Simulation summary

- anatase titanium dioxide (I4_1/amd, tetragonal), Ni replacing Ti, charge +2, spin 1, about C2 symmetry, nucleus: Ti with 6 O at 1.81 to 2.16 Å, 2.16 Å from the atom with the most spin, mean of 2 alike: PBEsol on HSE06 geometries (remark: not checked against measurements; a lower, rearranged state exists) C_Q(⁴⁷Ti) 27.9 MHz